Simulation summary

Compound	Case	Theory	Remark	NQCC C_Q for ¹⁷O [MHz]
amorphous indium gallium zinc oxide with an atomic ratio of In:Ga:Zn = 5:1:3	O atom (bonded to 2 In and 1 Zn at 1.98 to 2.12 Å), non-defective cell, melt-quench realization 4	r2SCAN with semicore states	such values missed their lab check; a learned potential made the glass	5.64